{"compound": "chalcopyrite-type CuPN2", "system": "Te_Cu defect, 1 out of 8", "method": "HSE06", "ΔE_sub [eV]": 6.4}
{"compound": "PbRu2TiO6", "space_group": "R3", "system": "Bi substituting for Pb, 1 in 4", "method": "r2SCAN", "ΔE_sub [eV]": 0.3}
{"compound": "MgZn3Te4", "space_group": "Amm2, #38", "system": "Au_Zn defect (site 2 of 2), 1 out of 12", "method": "rMS-RPBEl", "remark": "doubtful: it includes the strain energy of another functional's geometry", "ΔE_sub [eV]": 1.3}
{"compound": "hcp Co", "space_group": "P6_3/mmc, #194", "system": "Ta_Co defect, 1 out of 36", "method": "MACE-MPA-0 (machine-learned potential)", "ΔE_sub [eV]": 0.0}
{"compound": "Sc2VNi9", "space_group": "P4/mmm, #123", "system": "Cr_V defect, 1 out of 4", "method": "HSE06", "ΔE_sub [eV]": 2.8}
{"compound": "SiSn", "space_group": "Cm", "system": "Al substituting for Sn (site 5 of 5), 1 in 15", "method": "PBEsol", "remark": "doubtful", "ΔE_sub [eV]": 0.2}
{"compound": "monoclinic Y2O3", "space_group": "C2/m, #12", "system": "Cd_Y defect (site 1 of 3), 1 out of 18", "method": "MS0", "remark": "doubtful: it includes the strain energy of another functional's geometry", "ΔE_sub [eV]": 8.4}
{"compound": "LaNi6Cu6", "space_group": "C2/m", "system": "Au substituting for Ni (12-fold site), 1 in 12", "method": "PET-OMat-S (machine-learned potential)", "ΔE_sub [eV]": -0.2}
{"compound": "K2AuP", "space_group": "Cmcm, #63", "system": "Bi_P defect, 1 out of 8", "method": "MS0", "remark": "doubtful: it includes the strain energy of another functional's geometry", "ΔE_sub [eV]": 0.5}
{"compound": "Ni3Si", "space_group": "Pm-3m", "system": "Bi substituting for Ni, 1 in 24", "method": "PBEsol", "ΔE_sub [eV]": 4.4}
{"compound": "LiAgGa2Se4", "space_group": "I-4, #82", "system": "Te_Se defect, 1 out of 20", "method": "r2SCAN", "ΔE_sub [eV]": 0.6}
{"compound": "Pt7AlGe2", "space_group": "I4/mmm, #139", "system": "Sb_Ge defect, 1 out of 6", "method": "optB88-vdW", "remark": "doubtful: it includes the strain energy of another functional's geometry", "ΔE_sub [eV]": 0.6}